| Crystal | Space group | Theory | Remark | Result |
|---|---|---|---|---|
| Be3Mn4Ge3O12S | P-43n | r2SCAN+U | - | conduction-band effective mass 0.43 m_0 |
| hexagonal AlPd2Y | P6_3/mmc | r2SCAN meta-GGA | metallic, and in good metals electrons carry most of the heat | κe (Wiedemann–Franz, 300 K) 44 W/(m K); K/G 2.93; vl 4.74 km/s; transverse speed of sound 2.30 km/s; Debye sound velocity vD 2.58 km/s; Debye temperature (ΘD) 290 K; minimum lattice thermal conductivity κ_min 0.74 W/(m K) |
| tetragonal AlZn5Ag2Mg2 | P4/mbm | r2SCAN meta-GGA | - | maximum ρλ over the transport axes 19.3 ×10⁻¹⁶ Ω m² |
| cubic InLaF6 | Fm-3m | r2SCAN shifted to the HSE06 gap | - | threshold energy for direct absorption of 10 per micrometer 8.95 eV; direct optical absorption coefficient α at λ = 589 nm 0.00 per μm; theoretical maximum power conversion efficiency of a 0.5 μm thick solar cell from direct absorption 0.0 % |
| tetragonal ZrLaAs | I4/mmm | r2SCAN meta-GGA | - | cell volume per atom 24.9 Å³ per atom |
| tetragonal Pt7ScBa2As3 | I-4m2 | r2SCAN meta-GGA | - | mean Bader atomic volume of barium 22.6 Å³; mean Bader atomic volume of scandium 9.6 Å³; mean Bader atomic volume of platinum 21.5 Å³; mean Bader atomic volume of arsenic 17.6 Å³ |
| trigonal SnMn2K3Cl9 | P-3m1 | r2SCAN+U+rVV10 | - | n-type DOS effective mass 3.7 m_0; 300 K effective density of conduction-band states NC 1.8e+20 cm^-3; energy difference from the first conduction band to the next with the same spin 0.33 eV; mh 1.6 m_0; valence band DOS mass 2.5 m_0; effective valence band density of states (300 K) 9.6e+19 cm^-3 |
| orthorhombic Sr5GeBi2 | Pnma | r2SCAN shifted to the HSE06 gap with spin–orbit coupling | - | real part of the refractive index for E ∥ a at 589 nm 3.81; refractive index n along [010] at λ = 589 nm 3.67; refractive index nc at 589 nm 3.62 |
| tetragonal Ga2Ag6Ba | P4/mmm | r2SCAN meta-GGA | - | second-order elastic constant C11 115 GPa; second-order elastic constant C12 20.4 GPa; second-order elastic constant C13 62.5 GPa; second-order elastic constant C33 88.1 GPa; second-order elastic constant C44 38.4 GPa; second-order elastic constant C66 5.6 GPa |
| hexagonal Sc4C2SbTe | P-6m2 | r2SCAN meta-GGA | - | 3d-projected local density of states at the Fermi level per eV per scandium atom 0.43; 2p-projected local density of states at the Fermi level per eV per carbon atom 0.021; 5s-projected local density of states at the Fermi level per eV per antimony atom 0.009; 5p-projected local density of states at the Fermi level per eV per antimony atom 0.26; 5s-projected local density of states at the Fermi level per eV per tellurium atom 0.002; 5p-projected local density of states at the Fermi level per eV per tellurium atom 0.26 |
| monoclinic Sn4Ir2Y3 | C2/m | r2SCAN meta-GGA | - | imaginary part of the dielectric constant due to interband transitions at 3 eV 15; imaginary part of the dielectric constant due to interband transitions at 5 eV 10 |
| YBC | C2/m | r2SCAN meta-GGA | - | calculated energy band gap 0.00 eV |